Calculated properties

## CaLaGa$_3$OS$_6$ (P2$_1$)
r2SCAN+rVV10 results
computed E$_g$ (direct): 3.13 eV

## Re$_3$Fe (P6$_3$/mmc)
DFT-r2SCAN results
remark: with spin-orbit coupling
E$_{compound}$ − E$_{competing}$ phases: 87 meV/atom

## NaBC (P63/mmc)
DFT-r2SCAN results
atomic volume: 9 Å3/atom

## tetragonal tungsten bronze BNN (P4bm)
MPB, on r2SCAN with the gap of HSE06 results
minimum waveguide pitch (two guides, λ = 450 nm): 634 nm

## InTi3N2 (P63/mmc), spin-orbit: if heavy
phonons alone in r2SCAN, at 300 K results
phonon-limited electrical resistivity at 300 K: 77.07 μΩ·cm
conduction-electron mean free path at 300 K calculated with r2SCAN plus any correction for spin-orbit interaction: 2.6 nm

## hexagonal FeInO3 (P63/mmc)
r2SCAN+U results
bulk modulus B$_0$: 188 GPa

## ErPtGe (Pnma)
isotropic Eliashberg theory in r2SCAN results
superconducting T$_c$ within the isotropic approximation to Eliashberg theory: 0.9 K

## Bi$_2$Te (P$\bar{3}$m1)
r2SCAN+rVV10 results
elastic shear modulus: 20 GPa
modulus of elasticity in tension: 50 GPa